Simulation summary

Compound & Symmetry & Method & Result \\
\hline
Cl2Pu & P-3m1, #164 & r2SCAN+rVV10 & size of the spin moment per plutonium atom with spin-orbit interaction included 4.92 μ_B; total spin magnetic moment with spin-orbit coupling 5.86 μB per formula unit \\
CoMgO24P6Sn2V3 & P1, #1 & r2SCAN+U & size of the spin moment per cobalt atom with spin-orbit interaction included 2.57 μ_B; total spin magnetic moment with spin-orbit coupling 2.00 μB per formula unit \\
Bi2CuS5Ti & Cmc2_1, #36 & r2SCAN+rVV10 & size of the spin moment per titanium atom with spin-orbit interaction included 0.08 μ_B; total spin magnetic moment with spin-orbit coupling 0.11 μB per formula unit \\
Bi2ClCrSe4 & C2/m, #12 & r2SCAN+rVV10 & size of the spin moment per chromium atom with spin-orbit interaction included 2.94 μ_B \\